GGA-PBEsol predicts that ordered GaSe0.5S0.5 in No. 31 has a lowest q = 0 optical phonon frequency ν_opt (minus sign if imaginary) of 53.99 1/cm.